Q: What does r2SCAN+rVV10 with HSE06 band edges give for Cl substituting for O in Bi6TeO12 (R-3) (site 18f at 0.04 0.2 0.39, in the growth that favours it most)?
A: The charge-state +1 formation energy (EF at the VB maximum) is 0.53 eV, the charge-state 0 formation energy (EF at the VB maximum) is 3.16 eV and the charge-state -1 formation energy (EF at the VB maximum) is 4.60 eV.

Q: What does r2SCAN give for Ga on Sn's site next to Sb on Sn's site in rutile SnO2 (P42/mnm)?
A: The binding energy of the complex (isolated defects minus complex) for Ga(Sn) (q = -1) + Sb(Sn) (q = +1) -> (Ga(Sn)–Sb(Sn)) (q = 0) is 0.46 eV.

Task: estimate the HSE06 result for the (111) surface of γ-Si3N4 (Fd-3m) (ending in half a plane of Si over Si and 4 N, from the bulk band edges).
Answer: ionization energy 6.4 eV

Q: What does r2SCAN+U give for the (010) surface of VSb2O5 (Pnma) (ending in O over Sb, from the bulk band edges)?
A: The ionization energy is 5.7 eV.

Q: What does r2SCAN give for the (110) surface of Co4Al3Si (P4/mmm) (ending in Co4Al3Si over Co4Al3Si)?
A: The electron work function is 5.0 eV.

Task: estimate the r2SCAN result for Sm2Cr2C3 (C2/m).
Answer: dNN(Cr–C) 1.88 Å and dNN(Sm–C) 2.53 Å

Task: estimate the r2SCAN with HSE06 band edges result for N on O's site in BaZn(BO3)F (P-6) (in the growth that favours it most).
Answer: midgap formation energy 2.63 eV

Task: estimate the r2SCAN with HSE06 band edges result for Ni substituting for Li in CaLi2GeO4 (I-42m).
Answer: no. of unpaired e⁻ (charge +1) 2, no. of unpaired e⁻ (charge 0) 1, no. of unpaired e⁻ (charge -1) 0.00, no. of unpaired e⁻ (charge -2) 1 and no. of unpaired e⁻ (charge -3) 0.00